At the PBEsol slabs in finite fields level, the Pt electrode with a contact layer of Ir on −2%-strained, BO2-terminated BaZrO3 surface-modified with Ti shows a dead-layer EOT of 0.566 Å of SiO₂ and an equivalent oxide thickness (EOT) of the capacitor of 1.57 Å.